Calculated properties

## ZnWO4 [P2/c], -0.5% biaxial strain in the (001) plane
GGA-PBE results
energy relative to the unstrained cell: 0.443 meV/atom
mean in-plane stress, positive in tension: -0.999 GPa

## AlBAs2 [I212121], -3% strain applied along the [001] axis
MACE-MPA-0 (machine-learned potential) results
energy relative to the unstrained cell: 3.211 meV/atom
uniaxial stress, positive in tension: -1.815 GPa